Computed values

GaEt3 adsorbed on Si(100)-(2×1), with one NH2 and one H on each dimer, and every NH2 on the same side of the row (adsorbed without dissociation, 0.85/nm²) was studied in RPBE-D3//r2SCAN+rVV10 (remark: not checked against measurements), where its adsorption energy, negative when adsorption is favourable equals -0.96 eV. N2 adsorbed on N/Ti-terminated TiN(100) was studied in RPBE//rev-vdW-DF2 (remark: the same calculation in rev-vdW-DF2 missed its lab check), where its surface binding energy of the adsorbate, E_b (negative if bound) equals -0.09 eV and its energy of formation from NH₃(g) and H₂(g) equals 1.52 eV. CH4 adsorbed on bare amorphous InGaZnO4 (coverage 0.86 per nm², intact) was studied in r2SCAN+rVV10 (remark: not checked against measurements; one small patch, and a learned potential made the glass), where its adsorption energy, negative when adsorption is favourable equals -0.41 eV. CH₃N(CH₃)CHO adsorbed on the Cu(111) surface was studied in RPBE//rev-vdW-DF2 (remark: the same calculation in rev-vdW-DF2 missed its lab check), where its surface binding energy of the adsorbate, E_b (negative if bound) equals 0.22 eV and its formation energy (gas-phase reference states: CH₄, NH₃, H₂O, H₂) equals 4.25 eV.